First-principles data

| Formula | Symmetry | System | Theory | Remark | Result |
|---|---|---|---|---|---|
| (11$\bar{2}$0) BaSbAs surface | P3m1 | 7.2 Å thick | MVS | - | density of states within about 0.2 eV of the Fermi energy 0.372 states/eV per atom |
| Mg$_{6}$Ag$_{2}$Ga | P$\bar{3}$m1 | - | LAK | doubtful | density of states within about 0.4 eV of the Fermi energy 0.259 states/eV per atom |
| D019 Ti$_{3}$Sn | P6$_{3}$/mmc | Al-on-Sn substitution, 1 of 6 replaced | r2SCAN-L | doubtful: it includes the strain energy of another functional's geometry | substitution energy E$_{sub}$ -0.1 eV |
| Hf3ZrS2Se6 | Pm | sheet, 2 layers | rVV10 | - | electron affinity 5.2 eV |